First-principles data

Crystal	Symmetry	Method	V/N [Å^3/atom]
PtPdAu2	P2/m	PBEsol	15.8